First-principles data

Ga7As6N in I-4m2, #119 by DFT (PBEsol) → elastic modulus C44 55.60 GPa, νH 0.254, Vickers hardness predicted by an empirical model 6.853 GPa, longitudinal sound velocity vl (polycrystalline) 5.024 km s⁻¹, polycrystalline transverse sound velocity 2.884 km s⁻¹, Debye characteristic temperature from elastic data 347.4 K